## cubic Mo (space group Im3̄m, no. 229), (111) biaxial tension, equal in-plane strains, zero out-of-plane normal stress
DFT-r2SCAN results
remark: past the first instability in r2SCAN
out-of-plane strain at 6% biaxial strain: -4.6 %
out-of-plane strain at 8% biaxial strain: -5.6 %
out-of-plane strain at 10% biaxial strain: -6.6 %
out-of-plane strain at 12% biaxial strain: -7.6 %
out-of-plane strain at 14% biaxial strain: -8.4 %
out-of-plane strain at 16% biaxial strain: -9.3 %

## Al(SiCl₃)Cl₂⁻(g) → AlCl₂⁻(g) + SiCl₃(g)
ωB97M-V//ωB97X-D3(BJ) results
remark: not checked against measurements
dissociation energy D_0: 2.39 eV